| Formula | Symmetry | Case | Method | Remark | Result |
|---|---|---|---|---|---|
| CuAuIn2 | Amm2 | - | DFT-r2SCAN | - | field gradient Vzz (Au) 18.3 ×10²¹ V/m²; field gradient's asymmetry (Au) 0.10 |
| Fr3Mn2Br7 | I4/mmm | - | r2SCAN + SOC | - | orbital moments (spins along c, Mn) 0.013 μB; orbital moments (spins along [1 −1 0], Mn) 0.014 μB |
| Ca2PtGe3 | Fmmm | - | DFT-r2SCAN | - | field gradient Vzz (Pt) 31.6 ×10²¹ V/m²; field gradient's asymmetry (Pt) 0.02 |
| Ca2Mg2CuP3 | P6_3/mmc | electrons in the conduction band | HSE06 + SOC | - | highest power factor over relaxation time (300 K) 11 ×10¹⁰ W/(m K² s); highest power factor over relaxation time (600 K) 29 ×10¹⁰ W/(m K² s); highest power factor over relaxation time (900 K) 52 ×10¹⁰ W/(m K² s) |
| RaCo2N2 | I4/mcm | - | DFT-r2SCAN | The state that began with all its spins parallel has lost its moments, and lies 4.7 meV per spin above this order in r2SCAN, which is far less than parallel spins do in the model. So its spins don't follow the model, and none of these values can be relied on | Curie Weiss temperature -1260 K |
| Sc6CrSb2 | P-62m | - | DFT-r2SCAN | - | Curie temperature 611 K; mean field temperature 748 K; Curie Weiss temperature 748 K; magnon bandwidth 180 meV |
| CaB4O6F2 | P-1 | T = 300 K | DFT-r2SCAN | - | median lifetime (heat carriers along the worst direction) 2.9 ps |
| Sr2GdOsO6 | P2_1/c | - | DFT-r2SCAN | - | field gradient Vzz (Os) 1.53 ×10²¹ V/m²; field gradient's asymmetry (Os) 0.62; quadrupole coupling size (Os) 31.8 MHz; highest NQR line (Os) 16.9 MHz |
| TaN on AlGaAs2(110) | - | - | DFT-r2SCAN | - | interface energy 0.63 J/m² |
| TiTa2O6 | P-1 | - | DFT-r2SCAN | - | formation energy -3.04 eV/atom |
| ZnInGaTe2Se2 | C2 | - | r2SCAN+rVV10 | - | rms displacement along one axis at 0 K (Zn) 0.050 Å; rms displacement along one axis at 0 K (In) 0.042 Å; rms displacement along one axis at 0 K (Ga) 0.046 Å; rms displacement along one axis at 0 K (Te) 0.041 Å; rms displacement along one axis at 0 K (Se) 0.045 Å |
| Hf2InC MAX phase | P63/mmc | - | r2SCAN + SOC | The undoped crystal's own electrons and holes change the coefficient by 10 μV/K or more up to 10²¹ per cm³ at 300 K, up to 10²¹ at 600 K and up to 10²¹ at 900 K, and the second set's often at heavier doping and lower temperature too. Those values hang on the overlap, and on giving electrons and holes the same relaxation time. r2SCAN can close a real gap | undoped Seebeck coefficient with scattering by density of states (600 K) -4 μV/K; undoped Seebeck coefficient with scattering by density of states (900 K) -4 μV/K |
| K2Tl2IrO6 | C2/m | 193Ir Mössbauer spectroscopy | DFT-r2SCAN | - | quadrupole splitting (Ir) 1.91 mm/s; field gradient Vzz (Ir) 12.3 ×10²¹ V/m²; field gradient's asymmetry (Ir) 0.16 |
| Ca2PdZn4Ga3 | P-4m2 | - | DFT-r2SCAN | - | elastic constant (C44) 11.9 GPa |
| Mn2RhSe4 | Cm | - | DFT-r2SCAN | - | rms displacement along one axis at 0 K (Mn) 0.050 Å; rms displacement along one axis at 0 K (Rh) 0.036 Å; rms displacement along one axis at 0 K (Se) 0.043 Å |
| Pd2IrTe4 | C2/m | - | DFT-r2SCAN | - | quadrupole coupling size (Ir) 66.9 MHz; highest NQR line (Ir) 35.5 MHz |
| NbCoAl | P-62m | - | DFT-r2SCAN | - | spin wave stiffness 482 meV Å²; exchange stiffness 4.6 pJ/m |
| FeAl | P4/mmm | - | r2SCAN + SOC | - | orbital moments (spins along c, Fe) 0.053 μB; orbital moments (spins along a, Fe) 0.058 μB |
| P21/m Bi2In4S9(001) on R3c BiAlO3(11-20) | - | - | r2SCAN+rVV10 | - | interface dipole 0.70 eV |
| Hf5MoFe4 | P4/mmm | - | r2SCAN + SOC | - | magnetic anisotropy constant 0.87 MJ/m³; magnetic anisotropy energy 0.22 meV per magnetic atom |
| VPd4Al | P4/mmm | - | r2SCAN + SOC | - | orbital moments (spins along b, V) 0.019 μB |
| BaIrAs | P213 | - | r2SCAN+rVV10 | - | quadrupole coupling size (Ir) 573 MHz; highest NQR line (Ir) 287 MHz |
| MnAl2Ge | Cmcm | - | r2SCAN + SOC | - | orbital moments (spins along a, Mn) 0.017 μB; orbital moments (spins along c, Mn) 0.020 μB |
| MnPdAu2 | P4/mmm | - | DFT-r2SCAN | - | field gradient Vzz (Au) -9.42 ×10²¹ V/m²; field gradient's asymmetry (Au) 0.97; quadrupole coupling size (Au) 125 MHz; highest NQR line (Au) 71.5 MHz |